First-principles data

Q: What does r2SCAN give for Fe5Sn in P-3m1?
A: The r²SCAN magnetocrystalline anisotropy field is 1.6 T, the r²SCAN magnetic hardness parameter is 0.64, the BH_max limit from the r2SCAN functional is 749 kJ/m³ and the magnetization μ_0M (r2SCAN) is 1.94 T.